{"formula": "dinickel silicide", "sg": "Pnma", "case": "Mg dissolved, rich limits set by the pure elements or spontaneous vacancies, ignoring other compounds", "xc": "PBEsol on r2SCAN geometries", "remark": "not checked against measurements; the whole cell distorts, so it may depend on the cell's size; this route is in doubt", "equilibrium interstitial diffusion activation energy Q in the Ni-rich limit, measured from its lowest-energy site [eV]": 5.86, "equilibrium interstitial diffusion activation energy Q in the Si-rich limit, measured from its lowest-energy site [eV]": 4.94}